## SiC (F-43m), interstitial H at the C core of the Lomer edge dislocation, Burgers vector 1/2⟨110⟩, line along ⟨110⟩, glide plane (001), core structure: 5/7 ring, one defect per 12.3 Å of line
HSE06 on r2SCAN geometries results
remark: the same calculation in r2SCAN missed its lab check in Si; the crystal between the cell's cores is strongly sheared
dislocation binding energy for a Fermi level 0.34 eV above the valence band maximum, positive if attractive: 1.26 eV
dislocation binding energy for a Fermi level 2.18 eV above the valence band maximum, positive if attractive: 1.08 eV